Computed values

Within SCAN, a W atom occupying a Ti lattice site (W_{Ti}) in Sn3Ir2Ti3 (space group P-62m) (1 in 9) (remark: doubtful: the average over energy may be far from the value at the Fermi level itself, and can even change the other way) is found to have a density of states within about 0.4 eV of the Fermi energy of 0.650 states/eV per atom.